{"formula": "Cd₄Bi₂O", "sg": "I4/mmm, tetragonal", "xc": "DFT-PBEsol", "ΔH_f [eV/atom]": -0.13}
{"formula": "ordered Sc₀.₅Ga₀.₅N", "sg": "R3m, rhombohedral", "xc": "DFT-PBEsol", "ΔH_f [eV/atom]": -1.08}
{"formula": "LuAu₄In", "sg": "Cmmm, orthorhombic", "xc": "DFT-r2SCAN", "ΔH_f [eV/atom]": -0.56}
{"formula": "NaAgAl2S2Te2", "sg": "C2", "xc": "DFT-r2SCAN", "ΔH_f [eV/atom]": -0.88}
{"formula": "LaPdAs₂", "sg": "R-3m, rhombohedral", "xc": "optB88-vdW", "remark": "doubtful: it includes the strain energy of another functional's geometry", "ΔH_f [eV/atom]": -0.74}
{"formula": "SrVP₂O₈", "sg": "C2/m, monoclinic", "xc": "rVV10", "remark": "doubtful: it includes the strain energy of another functional's geometry", "ΔH_f [eV/atom]": -2.65}
{"formula": "CdMg5S4Te2", "sg": "P3m1", "xc": "SCAN", "remark": "doubtful: it includes the strain energy of another functional's geometry", "ΔH_f [eV/atom]": -1.24}
{"formula": "Au₂MgSiO₄", "sg": "C2/m, monoclinic", "xc": "PBEsol+D3(BJ)", "ΔH_f [eV/atom]": -1.75}
{"formula": "YAlSi", "sg": "P4/nmm, tetragonal", "xc": "rSCAN", "remark": "doubtful: it includes the strain energy of another functional's geometry", "ΔH_f [eV/atom]": -0.57}
{"formula": "Au₃Ag₂", "sg": "C2/m, monoclinic", "xc": "DFT-HSE06", "ΔH_f [eV/atom]": -0.05}
{"formula": "Ti₂IrCu₅", "sg": "C222, orthorhombic", "xc": "DFT-r2SCAN", "ΔH_f [eV/atom]": -0.24}
{"formula": "Pb₄SnS₄Se", "sg": "R-3m, rhombohedral", "xc": "GAM", "ΔH_f [eV/atom]": -0.41}
{"formula": "LiCdPS₄", "sg": "I-4, tetragonal", "xc": "DFT-r2SCAN", "ΔH_f [eV/atom]": -0.78}
{"formula": "AlPSiS", "sg": "P3m1, trigonal", "xc": "HSE06+D3(BJ)", "ΔH_f [eV/atom]": -0.60}
{"formula": "MgCuInS3", "sg": "Cm", "xc": "DFT (LDA)", "ΔH_f [eV/atom]": -0.87}
{"formula": "MgNi2P2", "sg": "I4/mmm", "xc": "PET-OMat-S (machine-learned potential)", "ΔH_f [eV/atom]": -0.55}
{"formula": "V₂GeC", "sg": "P6₃/mmc, hexagonal", "xc": "vdW-DF2", "ΔH_f [eV/atom]": -0.37}
{"formula": "Zr₅Al", "sg": "Cmmm, orthorhombic", "xc": "MS-PBEl", "ΔH_f [eV/atom]": -0.18}
{"formula": "HgHf₂Ti", "sg": "P4/mmm, tetragonal", "xc": "DFT-PBEsol", "ΔH_f [eV/atom]": -0.12}
{"formula": "Cu2SbTe", "sg": "Amm2", "xc": "rev-vdW-DF2", "ΔH_f [eV/atom]": 0.09}
{"formula": "TaMn₃Ge₂C₂", "sg": "P3m1, trigonal", "xc": "DFT-r2SCAN", "ΔH_f [eV/atom]": -0.16}
{"formula": "LiZrIn6", "sg": "P4/mmm", "xc": "DFT-r2SCAN", "ΔH_f [eV/atom]": -0.25}
{"formula": "Ge4Sn2S4TeSe", "sg": "Cm", "xc": "DFT (LDA)", "remark": "doubtful: it includes the strain energy of another functional's geometry", "ΔH_f [eV/atom]": -0.33}
{"formula": "wolframite-type magnesium tungstate", "sg": "P2/c, monoclinic", "xc": "DFT-PBEsol", "ΔH_f [eV/atom]": -2.50, "measured": "formation enthalpy = -1517 kJ/mol (298 K)"}